AgCuAl (P-6m2) by DFT-HSE06 -> elastic constant C13 48.50 GPa, elastic constant C33 211.6 GPa, elastic constant C44 31.64 GPa, Poisson's ratio (Hill average) 0.299, longitudinal speed of sound in a polycrystal 4.807 km/s, transverse speed of sound in a polycrystal 2.576 km/s
KAuO (I4/mmm) by HISS -> elastic constant C13 16.61 GPa, elastic constant C33 57.13 GPa, elastic constant C44 9.83 GPa, Poisson's ratio (Hill average) 0.303, longitudinal speed of sound in a polycrystal 2.943 km/s, transverse speed of sound in a polycrystal 1.565 km/s
ZnCd4Se5 (I-4) by DFT-PBEsol -> elastic constant C13 47.56 GPa, elastic constant C33 68.34 GPa, elastic constant C44 25.13 GPa, Poisson's ratio (Hill average) 0.354, longitudinal speed of sound in a polycrystal 3.716 km/s, transverse speed of sound in a polycrystal 1.765 km/s
InAl2P2As (I-4m2) by SG4 -> elastic constant C13 59.80 GPa, elastic constant C33 108.2 GPa, elastic constant C44 49.13 GPa, Poisson's ratio (Hill average) 0.289, Vickers hardness (empirical estimate) 5.661 GPa, longitudinal speed of sound in a polycrystal 5.819 km/s
ZnAlSbTe (R3m) by DFT-PBEsol -> elastic constant C13 28.33 GPa, elastic constant C33 98.25 GPa, elastic constant C44 23.43 GPa, Poisson's ratio (Hill average) 0.280, longitudinal speed of sound in a polycrystal 4.173 km/s, transverse speed of sound in a polycrystal 2.307 km/s
CsCdP (P4/nmm) by DFT-PBEsol -> elastic constant C13 12.29 GPa, elastic constant C33 23.41 GPa, elastic constant C44 13.00 GPa, Poisson's ratio (Hill average) 0.206, longitudinal speed of sound in a polycrystal 2.870 km/s, transverse speed of sound in a polycrystal 1.746 km/s
MgAg₂SiS₄ (No. 121) by DFT-HSE06 -> elastic constant C13 50.78 GPa, elastic constant C33 79.53 GPa, elastic constant C44 25.16 GPa, Poisson's ratio (Hill average) 0.353, longitudinal speed of sound in a polycrystal 4.806 km/s, transverse speed of sound in a polycrystal 2.291 km/s
HgAlSBr (No. 156) by DFT (LDA) -> elastic constant C13 9.42 GPa, elastic constant C33 35.04 GPa, elastic constant C44 6.14 GPa, Poisson's ratio (Hill average) 0.287
ScAuO₂ (No. 166) by BEEF-vdW -> elastic constant C13 93.13 GPa, elastic constant C33 321.9 GPa, elastic constant C44 19.70 GPa, Poisson's ratio (Hill average) 0.350, longitudinal speed of sound in a polycrystal 4.846 km/s, transverse speed of sound in a polycrystal 2.325 km/s
MgGeSe2 (P-3m1) by DFT-PBEsol -> elastic constant C13 40.41 GPa, elastic constant C33 121.5 GPa, elastic constant C44 43.61 GPa, Poisson's ratio (Hill average) 0.260, longitudinal speed of sound in a polycrystal 4.803 km/s, transverse speed of sound in a polycrystal 2.734 km/s
PtTiTe₃S (No. 156) by r2SCAN+D3(BJ) -> elastic constant C13 23.44 GPa, elastic constant C33 27.48 GPa, elastic constant C44 15.67 GPa, largest spin moment on one atom 0.226 μB, Poisson's ratio (Hill average) 0.285
Sc2GeC (R3m) by DFT-HSE06 -> elastic constant C13 33.15 GPa, elastic constant C33 257.9 GPa, elastic constant C44 50.04 GPa, Poisson's ratio (Hill average) 0.232, longitudinal speed of sound in a polycrystal 6.777 km/s, transverse speed of sound in a polycrystal 4.004 km/s
Ca₂BiI (No. 166) by DFT-PBEsol -> elastic constant C13 16.42 GPa, elastic constant C33 36.57 GPa, elastic constant C44 14.60 GPa, Poisson's ratio (Hill average) 0.264, longitudinal speed of sound in a polycrystal 3.017 km/s, transverse speed of sound in a polycrystal 1.709 km/s
RuIr₂ (No. 164) by DFT-PBEsol -> elastic constant C13 180.7 GPa, elastic constant C33 761.8 GPa, elastic constant C44 217.6 GPa, Poisson's ratio (Hill average) 0.235, longitudinal speed of sound in a polycrystal 6.010 km/s, transverse speed of sound in a polycrystal 3.538 km/s
Ru3PtNi2 (P3m1) by DFT-PBEsol -> elastic constant C13 175.6 GPa, elastic constant C33 461.0 GPa, elastic constant C44 91.63 GPa, largest spin moment on one atom 0.628 μB, Poisson's ratio (Hill average) 0.308, longitudinal speed of sound in a polycrystal 5.818 km/s
HfAu₂ (No. 139) by DFT-PBEsol -> elastic constant C13 137.4 GPa, elastic constant C33 313.0 GPa, elastic constant C44 70.99 GPa, Poisson's ratio (Hill average) 0.397
Ta₂Ti (No. 139) by DFT-PBEsol -> elastic constant C13 147.2 GPa, elastic constant C33 217.2 GPa, elastic constant C44 41.41 GPa, Poisson's ratio (Hill average) 0.385, longitudinal speed of sound in a polycrystal 4.114 km/s, transverse speed of sound in a polycrystal 1.782 km/s
CrMoPt₈ (No. 83) by DFT-PBEsol -> elastic constant C13 215.9 GPa, elastic constant C33 392.8 GPa, elastic constant C44 147.3 GPa, largest spin moment on one atom 1.994 μB, Poisson's ratio (Hill average) 0.313, longitudinal speed of sound in a polycrystal 4.724 km/s
CaPdGaGe (R3m) by DFT-PBEsol -> elastic constant C13 43.58 GPa, elastic constant C33 79.55 GPa, elastic constant C44 28.75 GPa, Drude plasma energy (mean over directions) 4.939 eV, Drude plasma energy (in the basal plane) 5.320 eV, Drude plasma energy (along c) 4.071 eV
ZrGaZn₂ (No. 139) by DFT-PBEsol -> elastic constant C13 72.73 GPa, elastic constant C33 128.2 GPa, elastic constant C44 25.50 GPa, Poisson's ratio (Hill average) 0.327, longitudinal speed of sound in a polycrystal 4.616 km/s, transverse speed of sound in a polycrystal 2.341 km/s
CaZn2Al (R-3m) by DFT-PBEsol -> elastic constant C13 28.43 GPa, elastic constant C33 59.03 GPa, elastic constant C44 25.27 GPa, Drude plasma energy (mean over directions) 5.896 eV, Drude plasma energy (in the basal plane) 6.368 eV, Drude plasma energy (along c) 4.814 eV
LiAgSc₂Te₄ (No. 82) by DFT-PBEsol -> elastic constant C13 30.42 GPa, elastic constant C33 38.02 GPa, elastic constant C44 6.77 GPa, Poisson's ratio (Hill average) 0.421, longitudinal speed of sound in a polycrystal 2.955 km/s, transverse speed of sound in a polycrystal 1.089 km/s
Be2CuInTe4 (I-42m) by DFT (LDA) -> elastic constant C13 46.46 GPa, elastic constant C33 87.36 GPa, elastic constant C44 39.27 GPa, Poisson's ratio (Hill average) 0.286, longitudinal speed of sound in a polycrystal 4.107 km/s, transverse speed of sound in a polycrystal 2.248 km/s
Mg2In2S3Te2 (P-3m1) by rev-vdW-DF2 -> elastic constant C13 13.29 GPa, elastic constant C33 50.06 GPa, elastic constant C44 12.57 GPa, Poisson's ratio (Hill average) 0.279